Calculated properties

Within r2SCAN, Ge4 S1 Se1 Te2 (space group #8) (remark: doubtful: it includes the strain energy of another functional's geometry) is found to have an energy relative to the Pm order with 33% unlike pairs of 0.320 meV/atom.
Within r2SCAN, ordered Cd₀.₆₂₅Hg₀.₃₇₅Te (space group #6) (ordering with Pm symmetry, 50% of pairs unlike) is found to have an energy relative to the Pm order with 33% unlike pairs of 0.773 meV/atom.
Within TPSS, ordered Sc₀.₆₂₅Al₀.₃₇₅N (space group #10) (ordering with Pm symmetry, 54% of pairs unlike) (remark: doubtful: it includes the strain energy of another functional's geometry) is found to have an energy relative to the Pm order with 33% unlike pairs of 56.69 meV/atom.